First-principles data

Within transition-state theory on rev-vdW-DF2//r²SCAN+rVV10, the reaction N-H* + EtI → N-C2H5* + HI (EtI = iodoethane) on amorphous Si3N4 with 4.3 NH2 and 4.3 NH per 100 Å² of surface (1.16 nm² surface unit cell, gas-phase pressure of 10 Pa) (remark: this method missed its lab check on sticking probabilities; its edge-sharing tetrahedra may be unusually reactive; one patch of a glass that a learned potential made; the slab has a lower form) is found to have an Arrhenius activation energy for reaction from the adsorbed state (250 °C) of 1.17 eV, a log10(k/s⁻¹) from the adsorbed state at 250 °C of 1.4 and a log10 of the reactive sticking probability at 250 °C of -11.0.
The reaction O-H* + CoCp2 → O-Co(C5H5)* + CpH (CoCp2 = bis(cyclopentadienyl)cobalt) at a full inhibitor layer of (dimethylamino)trimethylsilane (bound by SiMe3(NMe2) + H* → SiC3H9* + C2H7N; 2.8 per nm²) on amorphous SiO2 with 4.1 OH per nm² (1.45 nm² cell, gas at 10 Pa) was studied in transition-state theory on rev-vdW-DF2//r²SCAN+rVV10 (remark: not checked against measurements; a higher saddle may lie on the way; from a constrained structure, not a true saddle; one patch of a glass that a learned potential made; the slab has a lower form; with estimated vibrations), where its Arrhenius activation energy for reaction from the adsorbed state (250 °C) equals 2.89 eV, its log10(k/s⁻¹) from the adsorbed state at 250 °C equals -16.7 and its log10 of the reactive sticking probability at 250 °C equals -30.8.
Within transition-state theory on rev-vdW-DF2//r²SCAN+rVV10, the reaction Ru(tmm)(CO)3 → C7H5O3Ru* + H* (by C-H scission; Ru(tmm)(CO)3 = tricarbonyl(trimethylenemethane)ruthenium) at a full inhibitor layer of 1,3-dimethylimidazol-2-ylidene (bound by IMe → C5H7N2* + ½ H2; 3.8 per nm²) on pristine Ru(0001) (1.57 nm² surface unit cell, gas-phase pressure of 10 Pa) (remark: not checked against measurements; from a constrained structure, not a true saddle; with estimated vibrations) is found to have an Arrhenius activation energy for reaction from the adsorbed state (250 °C) of 4.11 eV, a log10(k/s⁻¹) from the adsorbed state at 250 °C of -27.2 and a log10 of the reactive sticking probability at 250 °C of -41.5.
Within transition-state theory on r²SCAN+rVV10, the reaction MoCl5 → MoCl4* + Cl* at a full inhibitor layer of p-toluidine (bound by toluidine → C7H8N* + ½ H2; 2.0 per nm²), less one molecule per cell, on pristine W(110) (1.48 nm² surface unit cell, gas-phase pressure of 10 Pa) (remark: not checked against measurements; from a constrained structure, not a true saddle; with estimated vibrations) is found to have an Arrhenius activation energy for reaction from the adsorbed state (400 °C) of 0.21 eV, a log10 of the prefactor of the reaction from the adsorbed state in s⁻¹ at 400 °C of 13.2, a log10(k/s⁻¹) from the adsorbed state at 400 °C of 11.7 and a log10 of the site-normalised forward rate (s⁻¹) at 400 °C, reverse step neglected of 4.1.
Within transition-state theory on ωB97M-V//r²SCAN+rVV10, the reaction O-H* + WOCl4 → O-WOCl3* + HCl on OH-terminated amorphous Al2O3 (7.2 OH nm⁻²) (1.11 nm² surface unit cell, gas-phase pressure of 10 Pa) (remark: r2SCAN+rVV10 missed its lab check on sticking probabilities; a higher saddle may lie on the way; includes a surface proton's move; one patch of a glass that a learned potential made; other bonds change too; the slab has a lower form) is found to have an Arrhenius activation energy for reaction from the adsorbed state (250 °C) of 0.39 eV and a log10(k/s⁻¹) from the adsorbed state at 250 °C of 9.5.
Within transition-state theory on optB88-vdW//r²SCAN+rVV10, the reaction [C5H7O2]* + AlMe2(OiPr) → Me* + [C5H7O2]AlMe(OiPr)* (AlMe2(OiPr) = isopropoxodimethylaluminium) at a full inhibitor layer of acetylacetone (enol) (bound by Hacac → C5H7O2* + ½ H2; 2.7 per nm²) on pristine Cu(111) (1.48 nm² surface unit cell, gas-phase pressure of 10 Pa) (remark: not checked against measurements; from a constrained structure, not a true saddle; with estimated vibrations) is found to have an Arrhenius activation energy for reaction from the adsorbed state (250 °C) of 0.11 eV, a log10(k/s⁻¹) from the adsorbed state at 250 °C of 12.0 and a log10 of the reactive sticking probability at 250 °C of 0.0.
The reaction MoO2(acac)2 → MoO2(acac)* + acac* (MoO2(acac)2 = bis(acetylacetonato)dioxomolybdenum) on amorphous TiO2 with 4.1 OH per nm² (1.46 nm² cell, gas at 10 Pa) was studied in transition-state theory on HSE06-D3(BJ)//r²SCAN+rVV10 (remark: r2SCAN+rVV10 missed its lab check on sticking probabilities; a higher saddle may lie on the way; a lower, reacted state exists; an unconfirmed saddle; an upper limit; one patch of a glass that a learned potential made), where its Arrhenius activation energy for reaction from the adsorbed state (250 °C) equals 0.69 eV, its log10(k/s⁻¹) from the adsorbed state at 250 °C equals 5.4, its log10 of the back-reaction rate constant in s⁻¹ at 250 °C equals 3.8 and its log10 of the site-normalised forward rate (s⁻¹) at 250 °C, reverse step neglected equals 4.1.
The reaction C6H6N* + H2 → aniline + H* at a full inhibitor layer of aniline (bound by aniline → C6H6N* + ½ H2; 4.5 per nm²) on pristine TiN(100) (1.78 nm² surface unit cell, gas-phase pressure of 10 Pa) was studied in transition-state theory on optB88-vdW//r²SCAN+rVV10 (remark: r2SCAN+rVV10 missed its lab check on layers' densities and losses), where its Arrhenius activation energy for reaction from the adsorbed state (250 °C) equals 0.50 eV, its log10(k/s⁻¹) from the adsorbed state at 250 °C equals 7.0, its log10 of the back-reaction rate constant in s⁻¹ at 250 °C equals 11.4, its Ea for desorption of the gaseous product (Arrhenius, 250 °C) equals 1.68 eV, its 250 °C desorption rate constant of the gaseous product, as log10(k/s⁻¹) equals 2.4 and its log10 of the reactive sticking probability at 250 °C equals -15.6.
Within transition-state theory on rev-vdW-DF2//r²SCAN+rVV10, the reaction [C4H10N]* + MoCl5 → Cl* + [C4H10N]MoCl4 at a full inhibitor layer of butylamine (bound by BuNH2 → C4H10N* + ½ H2; 5.9 per nm²) on pristine Mo(110) (1.54 nm² surface unit cell, gas-phase pressure of 10 Pa) (remark: not checked against measurements; each molecule is taken to wait as the bound ion; from a constrained structure, not a true saddle; the adsorbed precursor is ionized, so this holds only at about one per cell; the top may be a constrained point on the way into the layer; with estimated vibrations) is found to have an Arrhenius activation energy for reaction from the adsorbed state (400 °C) of 2.64 eV and a log10(k/s⁻¹) from the adsorbed state at 400 °C of -7.4.
The reaction C2H3O2* + H2 → AcOH + H* at a full inhibitor layer of acetic acid (bound by AcOH + OH* → C2H3O2* + H2O; 6.7 per nm²) on amorphous HfO2 with 6.7 OH per nm² (1.19 nm² cell, gas at 10 Pa) was studied in transition-state theory on r²SCAN+rVV10 (remark: this method missed its lab check on layers' densities and losses; an approximate top, which may be no true saddle; an unconfirmed saddle; one patch of a glass that a learned potential made; with estimated vibrations), where its Arrhenius activation energy for reaction from the adsorbed state (250 °C) equals 2.12 eV, its log10 of the prefactor of the reaction from the adsorbed state in s⁻¹ at 250 °C equals 11.5, its log10(k/s⁻¹) from the adsorbed state at 250 °C equals -8.9, its log10 of the back-reaction rate constant in s⁻¹ at 250 °C equals 12.0 and its log10 of the reactive sticking probability at 250 °C equals -22.3.
The reaction Ru(tmm)(CO)3 → Ru(tmm)(CO)2* + CO (Ru(tmm)(CO)3 = tricarbonyl(trimethylenemethane)ruthenium) at a full inhibitor layer of (dimethylamino)trimethylsilane (bound by SiMe3(NMe2) + H* → SiC3H9* + C2H7N; 3.9 per nm²), less one molecule per cell, on amorphous Ta2O5 with 4.7 OH per nm² (1.27 nm² cell, gas at 10 Pa) was studied in transition-state theory on ωB97M-V//r²SCAN+rVV10 (remark: not checked against measurements; one patch of a glass that a learned potential made; the slab has a lower form; with estimated vibrations), where its Arrhenius activation energy for reaction from the adsorbed state (250 °C) equals 1.84 eV, its log10(k/s⁻¹) from the adsorbed state at 250 °C equals -4.9, its log10 of the back-reaction rate constant in s⁻¹ at 250 °C equals 9.4 and its log10 of the reactive sticking probability at 250 °C equals -18.6.